Simulation summary

| crystal | space group | system | functional | remark | result |
|---|---|---|---|---|---|
| O/Si0.5Ge0.5(100)-p(2×2) (buckled dimers) at 6.5 O nm⁻², from the clean surface | - | surface unit cell of 1.23 nm² | r2SCAN+rVV10 | a rebuilt layer, which a real surface needn't reach; one random arrangement of the alloy | mean Bader charge before the modification (surface Si bonded to 1 O of the added atoms) 0.10 e; mean Bader charge after the modification (surface Si bonded to 1 O of the added atoms) 0.97 e; mean length of the intact back bonds to Ge, Si before the modification (surface Si bonded to 1 O of the added atoms) 2.382 Å; mean length of the intact back bonds to Ge, Si after the modification (surface Si bonded to 1 O of the added atoms) 2.448 Å |
| Sb2Te3 | - | Sb primary knock-on atom (PKA), tetradymite, 6 × Te coordination, 140-atom box at 0 K, r2SCAN+rVV10 equilibrium lattice, recoil about 3° off [10-10] and 42° off a bond, impact parameter 2.1 Å to the Te atom 2.4 Å downstream | r2SCAN molecular dynamics | not checked against measurements; from the kinematics of one head-on collision with a free atom | minimum H ion energy to give the threshold recoil (for any lasting damage) 292 eV; minimum He ion energy to give the threshold recoil (for any lasting damage) 77.2 eV; minimum B ion energy to give the threshold recoil (for any lasting damage) 31.8 eV; minimum F ion energy to give the threshold recoil (for any lasting damage) 20.4 eV; minimum Ar ion energy to give the threshold recoil (for any lasting damage) 12.8 eV; minimum As ion energy to give the threshold recoil (for any lasting damage) 10.1 eV |
| a-InGaZnO4 (low density, 4.75 g/cc) | - | O atom (bonded to 2 In and 1 Zn; 3.59 Å from the defect) at an O vacancy with one H 4.1 Å away (charge +1; as H on metal; the missing O was bonded to 2 Ga and 1 Zn; the metals nearest to the vacant site are Zn at 2.0 Å, Ga at 2.5 Å, Ga at 3.3 Å, In at 3.6 Å and In at 3.7 Å) | r2SCAN meta-GGA | not checked against measurements; a learned potential made the glass; includes a lasting rearrangement of the glass; without the cell's charged background, about 0.2 eV higher per unit of positive charge; with the core hole its sign may differ | initial-state O 1s binding-energy shift (relative to its element's mean in the defect-free film) -0.53 eV; initial-state O 1s binding-energy shift (relative to the same atom without the defect) -0.25 eV |
| monoclinic ZrO2 | P21/c | C on O's site next to Nb on Zr's site, charge +3, on the O site with 3 Zr at 2.05 to 2.16 Å | r2SCAN meta-GGA | such values missed their lab check, which had only other elements | initial-state Zr 3d binding-energy shift from the perfect crystal (one atom 2.9 Å from the defect's centre, the lower in value of 2 sorts there) 0.31 eV; initial-state Zr 3d binding-energy shift from the perfect crystal (one atom 2.9 Å from the defect's centre, the higher in value of 2 sorts there) 0.65 eV; initial-state Zr 3d binding-energy shift from the perfect crystal (one atom 3.3 Å from the defect's centre) 0.79 eV; initial-state Zr 3d binding-energy shift from the perfect crystal (one atom 3.5 Å from the defect's centre) 0.79 eV |
| vapor-phase ligand metathesis of ZrCl4 with Ga(CH3)3 giving Zr(CH3)Cl3 and Ga(CH3)2Cl | - | - | ωB97X-D3(BJ) | - | reaction entropy at 298 K and 1 bar 18.9 J/(mol K); zero-point contribution to the reaction enthalpy -1.7 kJ/mol |
| A-La2O3 | - | O vacancy next to an Al dopant on a La site, charge 0, at a 4-fold site of O, C1 but nearly Cs symmetry, local vibrational mode: the highest of 2, mainly a stretch of O-Al | r2SCAN meta-GGA | its lab check passed, but had no case like this; may lie within the host's longitudinal optical band | harmonic wavenumber 580 cm-1 |
| Mo | Im-3m | vacancy-assisted Bi migration, occupying the Mo lattice site, associated with a missing Mo atom | PBEsol on r2SCAN geometries | the same calculation in r2SCAN missed its lab check on differences between solutes | activation energy of diffusion with equilibrium vacancies 3.88 eV; activation energy of diffusion at a fixed vacancy concentration 0.90 eV |
| the gas-phase protolysis Rh(EtCp)(CO)2 + HBr → RhBr(CO)2 + EtCpH | - | EtCpH: 1-ethylcyclopentadiene | transition-state theory with Eckart tunneling on r2SCAN-D4//ωB97X-D3(BJ) | the same calculation in ωB97M-V missed its lab check on rates | log10 of the rate constant in cm³ molecule⁻¹ s⁻¹ (100 °C, high-pressure limit) -22.5; log10 of the rate constant in cm³ molecule⁻¹ s⁻¹ (200 °C, high-pressure limit) -20.6; log10 of the rate constant in cm³ molecule⁻¹ s⁻¹ (300 °C, high-pressure limit) -19.4; log10 of the rate constant in cm³ molecule⁻¹ s⁻¹ (400 °C, high-pressure limit) -18.5 |
| cubic ZnS | - | P dopant on a Zn site | r2SCAN with HSE06 band edges | such peaks were too low in GaN | emission peak if radiative (hole capture at charge 0) 0.92 eV |
| gaseous Co(CO)2 | - | name: dicarbonylcobalt | G0W0@ωB97X-D3(BJ)//ωB97X-D3(BJ) | not checked against measurements | binding energy of occupied level 1 (counted from the highest, with levels of like energy grouped) 6.8 eV; binding energy of occupied level 2 (counted from the highest, with levels of like energy grouped) 7.6 eV; binding energy of occupied level 3 (counted from the highest, with levels of like energy grouped) 7.8 eV; binding energy of occupied level 4 (counted from the highest, with levels of like energy grouped) 8.5 eV; binding energy of occupied level 5 (counted from the highest, with levels of like energy grouped) 8.6 eV; binding energy of occupied level 6 (counted from the highest, with levels of like energy grouped) 9.3 eV |
| solid Os(C5Me5)(C6H9O) (C6H9O has SMILES C=C(C)C=C(C)[O-]) | - | hypothetical molecular crystal, packing as in the Ru analogue, space group P212121, 4 formula units per primitive cell | rev-vdW-DF2 | this method missed its lab check on differences between like compounds; this functional's sublimation energies depend on the pseudopotentials | static sublimation energy (no vibrations) 115.4 kJ/mol; sublimation enthalpy at 298 K (estimated as the static energy minus 2RT) 110.5 kJ/mol; energy to separate the crystal into unrelaxed molecules 120.0 kJ/mol; energy change of a free molecule on relaxing from its shape in the crystal -4.6 kJ/mol |
| oxygen transfer to the surface (WO2* → WO* + O*) on tetragonal WSi2(112) with Si termination and an initial Si adatom density of 16.9 nm⁻² | - | 1.24 nm² surface supercell | RPBE//rev-vdW-DF2 | the surface itself rearranges; the layer rearranges into a lower form than its reference; the layer has a lower arrangement that the search missed; the top lies below the separated reactants or products | reverse activation barrier from the separately adsorbed products 1.15 eV |